| Crystal | Space group | Theory | R at λ = 450 nm [%] | R at λ = 550 nm [%] | R at λ = 633 nm [%] | R at λ = 650 nm [%] |
|---|---|---|---|---|---|---|
| Ni8Al2Si | C2/m | r2SCAN | 53 | 59 | 63 | 63 |
| SrCu5 | F-43m | r2SCAN | 56 | 58 | 57 | 60 |
| V4C3 | Cmmm | r2SCAN | 50 | 56 | 55 | 55 |
| Nb2RhIr | P4/mmm | r2SCAN | 64 | 60 | 56 | 56 |
| cubic Zr3Ag | Pm-3n | r2SCAN | 60 | 68 | 69 | 70 |
| orthorhombic Ca3Rh4P4 | Immm | r2SCAN | 44 | 50 | 53 | 52 |
| ThOs2 | Fd-3m | r2SCAN | 60 | 54 | 60 | 63 |
| tetragonal Cu2VSe4 | P-42m | r²SCAN+rVV10 | 30 | 28 | 33 | 33 |
| NiPd2Te4 | C2/m | r2SCAN | 59 | 67 | 69 | 70 |
| Mg5Al2Sn | I4/mcm | r2SCAN | 77 | 75 | 75 | 76 |
| orthorhombic Sr3Pt2Zn3 | Cmcm | r2SCAN | 54 | 51 | 52 | 54 |
| cubic LiY3S4 | Pm-3m | r2SCAN | 4 | 19 | 51 | 54 |
| tetragonal Ba2Pd4Ga3Si | P-4m2 | r2SCAN | 50 | 66 | 69 | 70 |
| trigonal Ti3NbAl2 | P-3m1 | r2SCAN | 51 | 54 | 55 | 55 |
| SrAu4 | C2/m | r2SCAN | 51 | 53 | 59 | 59 |
| orthorhombic Zr2TiN | Immm | r2SCAN | 48 | 53 | 53 | 54 |
| Ca2Au3Al2 | Cmcm | r2SCAN | 47 | 50 | 59 | 61 |
| orthorhombic Ni2Ge3 | Pnma | r2SCAN | 55 | 55 | 57 | 57 |
| Ni3Si | I4/mmm | r2SCAN | 59 | 63 | 64 | 65 |
| rhombohedral Ni2RuPdAl4 | R-3m | r2SCAN | 38 | 50 | 59 | 61 |
| cubic TaNbCr4 | F-43m | r2SCAN | 65 | 65 | 65 | 64 |
| C8H4CuN4NiS4 | P42/mmc | r²SCAN+rVV10 | 17 | 10 | 13 | 15 |
| monoclinic MgIn2Ga3 | C2/c | r2SCAN | 88 | 87 | 86 | 86 |
| monoclinic PtSnBi3 | C2/m | r²SCAN+rVV10 | 66 | 67 | 67 | 66 |